Calculated properties

tetragonal (P4mm) PbTiO<sub>3</sub>(001) sandwiched between RuO<sub>2</sub>-terminated SrRuO<sub>3</sub>(001) electrodes under short-circuit conditions, PbO-terminated film of 17 cation planes between cubic perovskite SrRuO<sub>3</sub> electrodes strained to fit it, abrupt single-domain, a full Ca layer substituting the film's top terminal cations, P pointing toward the bottom electrode by r2SCAN+rVV10 (remark: not checked against measurements; sensitive to spin; a band edge is near the Fermi level in r2SCAN+rVV10, so carriers may spill into the film; a band edge is near the Fermi level in r2SCAN+rVV10, so carriers may spill into the film in the reference capacitor) => change in electron barrier height at the top interface relative to the stoichiometric interface 0.18 eV
a shorted capacitor of polar (Pca21) Hf0.5Zr0.5O2 (001) between Ti-ended TiN(111) electrodes, 8 cation planes thick, ordered alloy, rock-salt TiN strained to fit the film, single domain, polarization counted from cubic fluorite, with Ge in place of all the outermost cations at its top interface, polarized toward the top interface by LDA on r2SCAN+rVV10 geometries (remark: not checked against measurements; an interface reacted; the reference film became distorted at an interface) => change in electron barrier height at the top interface relative to the stoichiometric interface 1.23 eV
ferroelectric o-phase (Pca21) Hf<sub>0.5</sub>Zr<sub>0.5</sub>O<sub>2</sub> (001) layer between two grounded O-terminated IrO<sub>2</sub> (100) contacts, 8 cation planes thick, ordered alloy, rutile IrO2 strained to fit the film, abrupt single-domain model, polarization counted from cubic fluorite, with 1 O removed for each outermost cation at its top interface, polarized toward the top interface by PBEsol on r2SCAN+rVV10 geometries (remark: not checked against measurements; some inner layers became tetragonal or distorted; an electrode reconstructed; the reference film became distorted at an interface) => change in electron barrier height at the top interface relative to the stoichiometric interface -0.06 eV
a shorted capacitor of wurtzite AlN (0001) between Pt(111) electrodes, 8 cation planes thick, fcc Pt strained to fit the film, abrupt single-domain model, with 1 N added for each outermost cation at its top interface, polarized away from the top interface by r2SCAN+rVV10 (remark: not checked against measurements; an electrode reconstructed; an electrode reconstructed in the reference capacitor) => change in electron barrier height at the top interface relative to the stoichiometric interface 0.56 eV
MFM capacitor at 0 V (ferroelectric: Pca21 Hf<sub>0.5</sub>Zr<sub>0.5</sub>O<sub>2</sub> (111), both electrodes: Pt (111)), 6 cation planes thick, ordered alloy, fcc Pt strained to fit the film, abrupt single-domain model, polarization counted from cubic fluorite, with W in place of all the outermost cations and 1 O added for each outermost cation at its top interface, polarized toward the top interface by RPBE on r2SCAN+rVV10 geometries (remark: not checked against measurements; an electrode reconstructed; the film became distorted at an interface; an electrode reconstructed in the reference capacitor) => change in electron barrier height at the top interface relative to the stoichiometric interface -0.49 eV
a shorted capacitor of wurtzite Al0.67Sc0.33N (0001) between Ti-ended TiN(111) electrodes, 8 cation planes thick, ordered alloy with zigzag chains of the rarer cation, rock-salt TiN strained to fit the film, single domain, with 1/3 O added for each outermost cation at its top interface, polarized away from the top interface by PBEsol on r2SCAN+rVV10 geometries (remark: not checked against measurements; the electrode is strained by up to 5.6%; an interface reacted; sensitive to spin; carriers spilled into the film in r2SCAN+rVV10, so barriers and fields reflect a pinned band edge, not the interface) => change in electron barrier height at the top interface relative to the stoichiometric interface -0.86 eV
ferroelectric Pca2_1 HfO<sub>2</sub>(111) film sandwiched between Ru(0001) electrodes under short-circuit conditions, 6 cation planes thick, hcp Ru strained to fit the film, abrupt single-domain model, polarization counted from cubic fluorite, with 1/2 O added for each outermost cation at its top interface, polarized toward the top interface by LDA on r2SCAN+rVV10 geometries (remark: not checked against measurements) => change in electron barrier height at the top interface relative to the stoichiometric interface 0.42 eV
ferroelectric Pca2_1 Hf<sub>0.5</sub>Zr<sub>0.5</sub>O<sub>2</sub>(001) film sandwiched between W(110) electrodes under short-circuit conditions, t = 8 cation layers, ordered alloy, bcc W strained to film, monodomain, abrupt interfaces, P = 0 for cubic fluorite, +1/2 F per outermost cation at top interface, P up (toward top) by r2SCAN+rVV10 (remark: not checked against measurements) => change in electron barrier height at the top interface relative to the stoichiometric interface 0.13 eV